- W₂MoS₄Se₂, 2D sheet: PW91 (remark: doubtful) EA 4.37 eV
- HfZrSeS₃O₂, 2D sheet, under an in-plane biaxial strain of +2%: GGA-PBE (remark: doubtful) EA 3.96 eV
- Pb₂SSe, 2D sheet: GGA-PBEsol (remark: doubtful) EA 3.07 eV
- ZrTiSn2S8, sheet: HSE06 EA 6.12 eV
- BiSb3Se2Te4, sheet: HSE06 EA 4.39 eV
- V₂MoReSeS₇, 2D sheet, at the lattice parameters of W₂MoReSeS₇: GGA-PBE (remark: doubtful) EA 5.22 eV
- BiIn₂SbTe₆, 2D sheet: GGA-PBEsol (remark: doubtful) EA 5.16 eV
- GaCl₃, 2D sheet: revPBE EA 3.71 eV
- InGaS₂, 2D sheet, under an in-plane biaxial strain of +0.5%: HSE06 (remark: doubtful) EA 4.06 eV
- PbSn₃O₄, 2D sheet: GGA-PBEsol (remark: doubtful) EA 2.07 eV
- NiF2, sheet: PW91+U EA 4.14 eV
- HfSn₂Se₆, 2D sheet: PW91 EA 5.53 eV
- GeBiSbTe₄, 2D sheet: HSE06@PBE EA 4.00 eV
- In₃Ga₃S₂Se₄, 2D sheet: HSE06@PBE (remark: doubtful) EA 3.86 eV
- CrGaBr₆, 2D sheet: GGA-PBEsol EA 4.81 eV
- MoTe4Br, sheet: HSE06@PBE EA 3.85 eV
- Ga₂TeSe, 2D sheet, uniaxial strain of +1.5% parallel to the shortest primitive vector: r²SCAN (remark: doubtful) EA 4.13 eV
- GeBi₂Te₄, 2D sheet: GGA-PBEsol EA 4.23 eV
- Bi3SbTe6, sheet, -2.4% biaxial strain in its plane: r²SCAN EA 3.78 eV
- PtZrTiS₆, 2D sheet, under an in-plane biaxial strain of +1.5%: r²SCAN EA 5.32 eV
- InS, sheet: r2SCAN+rVV10 EA 3.63 eV
- HfSe₂, 2D sheet, under an in-plane biaxial strain of +4%: PBE+SOC EA 4.84 eV
- Mo₂SeS₃, 2D sheet, uniaxial strain of -0.8% parallel to the shortest primitive vector: HSE06@PBE EA 3.55 eV
- AsI₃, 2D sheet, under an in-plane biaxial strain of +1%: GGA-PBEsol EA 3.96 eV